According to HSE06 ΔSCF on r²SCAN+rVV10 geometries, a C atom (in a molecule with no bond to the surface; bonded to 3 H and C; one of 4 alike) of intact adsorbed Si(OEt)4 on α-cristobalite SiO2(101) with 2.4 OSiMe3 and 2.4 OH per nm² (coverage 0.61 per nm²) (remark: not checked against measurements; one of several forms of this termination) has a core-level C 1s binding-energy shift (relative to C bonded to 3 H and C in gaseous Si(OEt)4) of -0.73 eV.